Computed values

Hf2ZrVN4 (space group Pmmm, no. 47) by HSE06 → formation energy -1.7 eV atom⁻¹
Ag2ZnSiS4 (space group Pmn2_1, no. 31) by rev-vdW-DF2 (remark: doubtful: it includes the strain energy of another functional's geometry) → formation energy -0.6 eV atom⁻¹